DFT results

We ran PET-MAD (a learned potential) on a Σ5(210) grain boundary in Mo with S in hole 1 and found that its segregation energy normalized by the number of defects is -2.40 eV, its interfacial energy of the grain boundary is 0.22 J m⁻² and its grain boundary excess volume is 0.622 Å.
When the Cu Σ3(111) GB with O substituting for Cu at the tight site in a 7× supercell is calculated with r2SCAN (VASP, on a learned potential's structure, cutoff ev: 450, mesh ang: 32), the segregation energy normalized by the number of defects is 0.25 eV and the interfacial energy of the grain boundary is 0.13 J m⁻².
We ran DFT-r2SCAN on a (20-21) grain boundary in Ru with S for its tight atom and found that its segregation energy normalized by the number of defects is -0.97 eV, its interfacial energy of the grain boundary is 0.37 J m⁻², its grain boundary excess volume is 0.602 Å and its specific grain boundary resistance is 0.48 fΩ m².
We ran r2SCAN (VASP, on a learned potential's structure, coarse mesh) on the Ru (10-11) GB with C_i at site 3 in a 2× cell and found that its segregation energy normalized by the number of defects is -0.24 eV and its interfacial energy of the grain boundary is 0.44 J m⁻².
We ran r2SCAN (VASP, on a learned potential's structure, coarse mesh) on a Σ13(510) grain boundary in W with P in hole 3 and found that its segregation energy normalized by the number of defects is -2.04 eV and its interfacial energy of the grain boundary is 1.24 J m⁻².
When a Σ27(115) CSL boundary in copper with S substituted for the tightly packed Cu atom is calculated with r2SCAN (our DFT code, on a learned potential's structure, grain ang: 14, mesh ang: 48), the segregation energy normalized by the number of defects is -0.5 eV.
When the W Σ5(310) grain boundary with substitutional S at the tight site is calculated with DFT-r2SCAN, the segregation energy normalized by the number of defects is -3.45 eV, the interfacial energy of the grain boundary is -1.09 J m⁻² and the grain boundary excess volume is 1.08 Å.
When a (11-23) grain boundary in Ru with interstitial P at site 2 is calculated with DFT-r2SCAN, the segregation energy normalized by the number of defects is -2.00 eV and the grain boundary excess volume is 0.641 Å.
We ran r2SCAN (our DFT code, on a learned potential's structure, mesh ang: 32) on the (110) twist grain boundary (Σ = 3) of Mo with N inserted interstitially in cavity 1 and found that its segregation energy normalized by the number of defects is -0.63 eV.
We ran r2SCAN (our DFT code, on a learned potential's structure, mesh ang: 32) on a Σ9(114) grain boundary in W with Cl for its roomy atom and found that its segregation energy normalized by the number of defects is -2.34 eV.
When Ir Σ9(221) GB + V_Ir (loose site) is calculated with DFT-r2SCAN, the segregation energy normalized by the number of defects is -1.23 eV, the interfacial energy of the grain boundary is 1.46 J m⁻², the grain boundary excess volume is 0.412 Å and the specific grain boundary resistance is 0.689 fΩ m².
When a Σ3(112) grain boundary in W with O at interstitial site 1 is calculated with PET-MAD (a learned potential), the segregation energy normalized by the number of defects is -2.32 eV and the grain boundary excess volume is 0.507 Å.
When the Ir Σ11(332) GB with Cl substituted at both its most open and its most compressed site is calculated with r2SCAN+rVV10 (our DFT code, on a learned potential's structure, mesh ang: 24), the segregation energy normalized by the number of defects is -2.69 eV.
When a (20-21) grain boundary in Ru with S in hole 1 and N for its roomy atom is calculated with r2SCAN (our DFT code, on a learned potential's structure, mesh ang: 32), the segregation energy normalized by the number of defects is -0.96 eV and the interfacial energy of the grain boundary is -0.25 J m⁻².
When a (10-15) grain boundary in Ru with S in hole 3 and O for its roomy atom is calculated with DFT-r2SCAN, the segregation energy normalized by the number of defects is -1.54 eV, the interfacial energy of the grain boundary is 0.42 J m⁻², the grain boundary excess volume is 0.925 Å and the specific grain boundary resistance is 0.849 fΩ m².
We ran PET-MAD (a learned potential, grain ang: 18, relaxed ang: 12) on a Σ27(552) grain boundary in Mo, second form, with its roomy atom taken out and found that its segregation energy normalized by the number of defects is -0.0818 eV, its interfacial energy of the grain boundary is 3.20 J m⁻² and its grain boundary excess volume is 0.644 Å.